DFT results

Within DFT (PBEsol), Ge substituting for Sb (site 2 of 2) in GaAl3P2Sb2 in Cm (1 in 12) is found to have a calculated largest energy gap near the Fermi level of 0.430 eV and a calculated highest occupied to lowest unoccupied eigenvalue gap of 0.000 eV. Within DFT (PBEsol), SrBiO2Br in #11 is found to have an E_form of -2.02 eV atom⁻¹. Within r²SCAN+D3(BJ)-ATM, zirconium on the hafnium site in Hf2Ti2Al3 in #65 (1 out of 8) is found to have an energy of substitution of -0.03 eV. A neutral Cu vacancy (next to 1 Au, 1 Cu and 6 Sn) in CoAu2Cu3Sn6 in P3m1 (36-atom cell, from the pure elements) was studied in SevenNet-0 (machine-learned potential), where its formation energy E_f equals 0.20 eV.